At the DFT-HSE06 level, Ba₃SiS₄O [R3m, rhombohedral] (in the unit cell of Ba₃GeS₄O) shows a lowest optical phonon at the zone centre (negative if imaginary) of 40.43 cm⁻¹. According to DFT-HSE06, Zn₂RuCa [P4/mmm, tetragonal] has a calculated band gap of 0.00 eV. At the DFT-HSE06 level, MoRe₂TaP₄ [P3m1, trigonal] shows a density of states within about 0.2 eV of the Fermi level of 0.404 states/eV per atom. At the r2SCAN+SOC level, NaBr₃ [P-1, triclinic] (remark: doubtful) shows an electron effective mass of 0.36 electron masses. At the GW (G0W0@r2SCAN) level, ZnGaInO₄ [R3m, rhombohedral] (+4.5% [0001]/[11-20] shear strain) shows a calculated smallest direct gap of 3.075 eV. As measured, unstrained ZnGaInO4 (R-3m) has a band gap of 3.5 eV (single crystal). At the DFT-PBEsol level, Al₂GaN₃ [P6₃mc, hexagonal] (pressurized to 12 GPa) (remark: without LO-TO splitting) shows a highest zone-center phonon of 888 cm⁻¹. At the CHGNet 0.3.0 (machine-learned potential) level, Heusler ScPd2Sn [Fm-3m] (+3% uniaxial strain along [001]) shows an energy relative to the unstrained cell of -0.302 meV/atom and a uniaxial stress, positive in tension of -0.136 GPa. According to PET-OMat-S+D3(BJ) (machine-learned potential), CaRe2O8 [P-3m1] (on the lattice of CaMn2O8) has a lowest optical phonon at the zone centre (negative if imaginary) of 51.59 cm⁻¹. According to DFT-r2SCAN, Al₃Ni₂Rh [P-3m1, trigonal] has a resistivity times mean free path, ρλ (along c) of 7.638 10⁻¹⁶ Ω m². According to DFT-r2SCAN, PdPtHfAl [F-43m, cubic] has a volume of 16.4 Å³ per atom. At the DFT-HSE06 level, reidite (ZrSiO₄) [I4₁/a, tetragonal] (biaxially strained by +2.4% in the (001) plane, cell otherwise fixed) shows a mean distance to the nearest neighbour of 1.755 Å, a shortest distance from Si to its first shell of neighbours of 1.668 Å and a longest distance from Si to its first shell of neighbours of 1.668 Å. At the DFT-HSE06 level, In₂ScAlN₄ [Cmmm, orthorhombic] shows a volume of 11.2 Å³ per atom.